Computed values

## α-quartz SiO2(0001) with 9.7 geminal silanols per nm², etch step (*O)2SiF(OH) + HF(g) + NH3(g) → (*O)2SiF2 + H2O(g) + NH3(g) (HF replacing OH, with NH3 as the proton's relay), 1.44 nm² cell
r2SCAN+rVV10 results
remark: a lower adsorbed state, with the proton already passed, may exist; a proton is already shared or passed in the adsorbed state
zero-point correction to the co-adsorption energy of both molecules before reaction: 0.20 eV